Calculated properties

According to r²SCAN, an In atom (neighbours O at 2.12, 2.18, 2.19, 2.24 and 2.37 Å; H at 1.79 Å; nearest metal In at 3.20 Å; 1.79 Å from the defect) at an O vacancy holding one H (charge -1; as H on metal; the missing O was bonded to 2 In and 1 Ga; nearest metals Ga at 1.6 Å, In at 1.9 Å, In at 2.4 Å, In at 3.1 Å and Ga at 3.1 Å) in a-In-Ga-O (cation ratio In:Ga = 2:1) (remark: not checked against measurements; a learned potential made the glass; metals trap two of the electrons, and in HSE06 such forms are almost never as stable as charge +1; without the cell's charged background, about 0.2 eV higher per unit of positive charge; with the core hole its sign may differ) has an In 1s BE shift (initial state only) vs. mean In BE of the defect-free film of 0.14 eV and an initial-state In 1s core-level binding energy shift relative to the same atom in the defect-free structure of 0.22 eV.